Simulation summary

HSE06 (partly with r²SCAN force constants) + T-matrix and Boltzmann transport gives a vanadium-for-carbon substitution in 4H-SiC (P6_3mc) (4H structure, vanadium relaxes away from the quasi-cubic carbon site to resemble an interstitial next to a vacancy, net charge +3, 1 × 10^20 defects/cm^3, ignoring scattering by free carriers, mean over all directions) (remark: the same calculation in r2SCAN missed its lab check on dopants that give free carriers; from a small supercell, whose images affect the defect strongly) a LTC at room temperature with the defect modelled solely by its mass difference ΔM of 269 W/(m·K).